PET-MAD (a learned potential) predicts that Si hopping at a roughened (001) Si/SiO$_{2}$ boundary (path Si⁰→Si²⁺→O, entry 27, r(Si-Si) = 2.45 Å, θ(Si-O-Si) = 142°) has an E$_{form}$ vs. the atom in crystalline Si of 3.02 eV and a net energy change on hopping of -0.676 eV.
PET-MAD (a learned potential) predicts that the Si jump along the C–O–Si(IV) linkage at the Si(001)–SiO$_{2}$ interface (C on the Si(II) site, model A, crossing no. 17, Si–O–Si angle of 144°) has an E$_{form}$ vs. the atom in crystalline Si of -0.247 eV and a net energy change on hopping of 2.21 eV.
r²SCAN (CP2K, relaxed) gives the phosphorus jump along the 152° Si²⁺–O–Si³⁺ linkage (no. 24) in SiO$_{2}$/Si(001) interface model B an E$_{form}$ vs. the atom in crystalline Si of 2.86 eV, a net energy change on hopping of 0.165 eV and a migration energy of 0.804 eV.
PET-MAD (a learned potential) gives a single Ge jump along O-Si-O (central Si in the +4 oxidation state) at the SiO$_{2}$-on-Si(001) interface (model A, site no. 18, Si-O-Si bond angles 144° and 154°) an E$_{form}$ vs. the atom in crystalline Si of 3.19 eV and a migration energy of 1.28 eV.
PET-MAD (a learned potential) predicts that O hopping along Si⁰-Si²⁺-NH(for O) at a Si(111)/SiO2 interface, model A (entry 71: Si-Si 2.41 Å, Si-O-Si 148°) at -3.0% strain has an E$_{form}$ vs. the atom in crystalline Si of -1.24 eV and a net energy change on hopping of 3.90 eV.
HSE gives B hopping along O-Si⁴⁺-O at a thick Si(001)/SiO2 interface, model F (around 3: Si-O-Si 122° and 130°) at +4.0% strain (remark: the structure didn't stay intact) an E$_{form}$ vs. the atom in crystalline Si of 2.00 eV and a net energy change on hopping of -0.623 eV.